formula & space group & case & method & remark & result \\
\hline
wurtzite BeO & P6_3mc & missing Be atom (VBe), spin-polarized, total moment 3 μB at charge state +1 and 2 μB at charge state 0 & r²SCAN & such barriers missed their lab check, and real ones can be far lower & classical capture barrier from the configuration-coordinate curves (hole capture at charge 0) 0.01 eV; Marcus capture barrier (hole capture at charge 0) 0.01 eV \\
zincblende ZnS & F-43m & P-on-S substitution (PS), spin-polarized, total moment 1 μB at charge state 0 and 0 μB at charge state -1 & HSE & such barriers missed their lab check, and real ones can be far lower & classical capture barrier from the configuration-coordinate curves (electron capture at charge 0) 1.38 eV; Marcus capture barrier (electron capture at charge 0) 2.35 eV; Marcus capture barrier (hole capture at charge -1) 0.08 eV \\